First-principles data

the gas-phase dissociative ionization e⁻ + CrO2HEt → Cr(O)HEt + O⁺ + 2 e⁻ was studied in r²SCAN-D4//ωB97X-D3(BJ) (remark: not checked against measurements; the double hybrid and the other functionals disagree), where its thermochemical onset at 0 K equals 19.48 eV.
Within DFT (r2SCAN), a Ga atom (bonded to 4 O; 2.98 Å from the defect) at interstitial H (charge -1; as a hydroxyl; nearest metals Ga at 2.6 Å, Ga at 2.6 Å, Ga at 2.8 Å, Ga at 2.8 Å and Ga at 2.9 Å) in Ga2O3 in the amorphous phase (remark: such values missed their lab check; a learned potential made the glass; metals trap two of the electrons, and in HSE06 such forms are almost never as stable as charge +1) is found to have a quadrupole interaction constant C_Q of the ⁷¹Ga nucleus of -10.9 MHz and a quadrupole asymmetry parameter η of 0.43.
Within r²SCAN+rVV10//rev-vdW-DF2, the reaction CH3C(C)CH2* → CH2CC* + CH3* on Mo/N-terminated β-Mo2N(001) (remark: not checked against measurements; the program warned about an electronic state) is found to have a reaction energy with each species adsorbed separately of -0.10 eV.
Within r²SCAN+rVV10, one CH4 molecule in hydrogenated amorphous carbon (a-C:H) with 36% H (modelled as C96H54) (at one cell's bottleneck, in a ring of 28 C atoms, centred 1.35 Å from the nearest atom of the undisturbed glass, closest contact H to H 1.75 Å, at the transition state) (remark: the glass is a bond-switching model) is found to have an ω_harm of the guest (13th highest mode, fixed host) of 360 cm^-1 and an ω_harm of the guest (14th highest mode, fixed host) of 270 cm^-1.
Within HSE06 on r²SCAN geometries, a Ga atom (neighbours O at 1.85, 1.85 and 1.95 Å; nearest metal Ga at 3.12 Å; 1.79 Å from the defect) with the most spin in its sphere at an O vacancy (charge +1; the missing O was bonded to 2 Ga and 1 Zn; nearest metals Ga at 1.8 Å, Zn at 2.4 Å, Ga at 3.0 Å, Ga at 3.1 Å and Ga at 3.2 Å) in amorphous gallium zinc oxide with an atomic Ga:Zn ratio of 2:1 (remark: a learned potential made the glass; this form is never the stable one in HSE06) is found to have a s-projected atomic spin population (PAW sphere) of 0.178 electrons, an atomic p spin population (PAW sphere) of 0.135 electrons and a d contribution to the atomic spin moment inside the PAW sphere of 0.004 electrons.
V_O defect in amorphous InGaZnO4 generated with a cooling rate of 270 K/ps (model 8 (168 atoms/cell), Fermi level at E_C, reservoir ½O2) was studied in HSE06 (relaxed in HSE06) (remark: a learned potential made the glass; not checked against measurements; corrected for the glass's own relaxation), where its formation energy of the energetically most favourable site, charge +2 equals 2.51 eV.
the reaction NH* → H* + N* on Al/Ni-terminated NiAl(110) precovered with 10.7 O per nm² (cell cross-section 0.94 nm^2) was studied in harmonic transition-state theory on optB88-vdW//rev-vdW-DF2 (remark: the same calculation in rev-vdW-DF2 missed its lab check on clean surfaces' barriers; the surface itself rearranges; the layer rearranges into a higher form than its reference, and a lower one may exist), where its lg(k_fwd/s⁻¹) at 200 °C equals 1.4, its lg(k_fwd/s⁻¹) at 300 °C equals 3.6 and its lg(k_fwd/s⁻¹) at 400 °C equals 5.0.
Within r²SCAN with a full core hole, an O atom (neighbours Ga at 1.94 Å (which has 4 O), In at 2.07 Å (4 O), In at 2.19 Å (6 O), In at 2.30 Å (6 O)) in amorphous InGaZnO_x (In/Ga/Zn molar ratio 3/1/1) (sample 2, generated by quenching, no defect introduced, smeared by 1 eV, energy axis anchored to the peak position measured for ZnO) (remark: such values missed their lab check; a learned potential made the glass) is found to have an O K-edge absorption onset at a cross section of 0.25 Mb of 532.09 eV, an O K-edge XAS centroid (528–548 eV) of 538.33 eV, an O K-edge NEXAFS peak position (1st of 2) of 534.7 eV and an O K-edge absorption peak energy (2nd of 2 peaks) of 537.2 eV.
Within scalar-relativistic Hartree-Fock, a neutral Ar atom interacting with a neutral Sb atom in vacuum (lowest-energy state found, zero impact parameter, as a function of c.m. collision energy) (remark: not checked against measurements) is found to have a r_min(E = 1000 eV) of 0.597 Å and a r_min(E = 3000 eV) of 0.4018 Å.
the H-transfer step from adsorbed CH3NH to the Mo(111) surface, CH3NH* → CH3N* + H* was studied in harmonic transition-state theory on RPBE//rev-vdW-DF2, where its lg(k_fwd/s⁻¹) at 200 °C equals 4.1, its lg(k_fwd/s⁻¹) at 300 °C equals 5.7, its lg(k_fwd/s⁻¹) at 400 °C equals 6.9 and its log10 of the site-normalized backward rate constant in s⁻¹ at unit coverages, 300 °C equals 3.9.
An O atom (bonded to 3 In and 1 Zn; 3.90 Å from the defect) at an O vacancy holding two H (charge 0; as two H on metals; the missing O was bonded to 4 In; nearest metals In at 2.1 Å, In at 2.2 Å, In at 2.7 Å, In at 3.0 Å and In at 3.5 Å) in amorphous indium zinc oxide with an atomic In:Zn ratio of 2:1 was studied in HSE06 on r²SCAN geometries (remark: such values missed their lab check; a learned potential made the glass; the structure isn't a minimum in HSE06), where its ¹⁷O quadrupole coupling constant (C_Q) equals -3.03 MHz.
Within ωB97M-V/SMD//B3LYP-D4, the aqueous cleavage of the Zn-O bond of Zn(OH)(H2O)2-OIn(OH)2(H2O) (a cluster model of an oxide of In, Ga, Zn or Sn, such as IGZO or ITO) by oxalic acid (with 3 extra explicit water molecules and 1 M etchant, route where the new group first attaches to the metal) (remark: this method missed its lab check; includes the metal's uptake of water; the metal may hold too few waters; forms with a further bridge, which can be much lower, were left out) is found to have a Gibbs free energy of the reactant complex relative to the separated reactants at 25 °C of -55.3 kJ/mol, a G(TS1) − G(separated reactants) for Zn–O formation at 25 °C of -50.9 kJ/mol, a free-energy difference at 25 °C (first intermediate, with the bond intact and a non-water entering group attached to the metal, minus separated reactants) of -75.9 kJ/mol, a ΔG of the second intermediate vs. separated reactants (bond intact, new ligand other than H2O on the metal, 25 °C) of -101.6 kJ/mol and a Gibbs free energy change from the separated reactants to the product complex at 25 °C of -69.6 kJ/mol.